Simulation summary

MgHgIn$_4$S$_8$ [F$\bar{4}$3m, #216] by PET-MAD-S 1.6 (machine-learned potential) -> S-wave velocity of the polycrystalline material 2.252 km/s, Debye characteristic temperature from elastic data 265.3 K